DFT results

r²SCAN+rVV10 run on a free-standing (111) film of 5 cation layers cut from polar orthorhombic (Pca21) Hf0.5Zr0.5O2, polar axis c, Hf and Zr in alternate planes, with 4 × (O replaced by NH) on each face per 45 Å² cell (remark: not checked against measurements; includes the effect of the field from its faces' net charge) finished: surface excess stress per side of the slab, parallel to the 7.14 Å cell axis (negative if compressive) = 0.84 N/m, excess stress per surface transverse to the 7.14 Å cell edge (positive values tensile) = 1.98 N/m, absolute in-plane excess shear stress per surface parallel to the 7.14 Å cell edge = 0.06 N/m